Calculated properties

gaseous WBr5, name: tungsten pentabromide; ωB97X-D3(BJ); shortest centre–ligand W–Br bond distance 2.353 Å; largest W–Br separation between centre and ligand 2.437 Å; min ∠Br-W-Br 88 °; widest angle at tungsten between two W–Br bonds 173 °
gaseous WBr5⁻, triplet, anion of: tungsten pentabromide; ωB97X-D3(BJ); shortest centre–ligand W–Br bond distance 2.420 Å; largest W–Br separation between centre and ligand 2.526 Å; min ∠Br-W-Br 90 °; widest angle at tungsten between two W–Br bonds 180 °
gaseous WBr6⁻, doublet, anion of: tungsten hexabromide; ωB97X-D3(BJ); shortest centre–ligand W–Br bond distance 2.470 Å; largest W–Br separation between centre and ligand 2.482 Å; min ∠Br-W-Br 90 °; widest angle at tungsten between two W–Br bonds 180 °